DFT results

Q: What does r2SCAN give for interstitial O in a stack of amorphous HfO2 and amorphous SiO2 between TiN(001) electrodes with 1.7 more O per nm² (4.2 Å from the electrode's outer plane at interface 1 (with the amorphous HfO2), in the amorphous HfO2, 8.6×10¹³ per cm²) (remark: one site in one model; the defect moves or rebonds away from this site; includes a wider rearrangement of the stack; only one void was searched; not checked against measurements)?
A: The ΔEf at the gate-electrode Fermi level, O2 molecules as reference is -4.08 eV.

Q: What does r2SCAN give for C on O's site in a stack of amorphous HfO2 between TiN(001) electrodes (8.3 Å from the electrode's outer plane at interface 1, in the amorphous HfO2, at a site bonded to 3 Hf, 8.6×10¹³ per cm²) (remark: one site in one model; includes a wider rearrangement of the stack; a lone defect's would differ; not checked against measurements)?
A: The formation energy E_form at the metal electrode's Fermi level (chemical potentials from graphite and the O2 molecule) is 6.06 eV.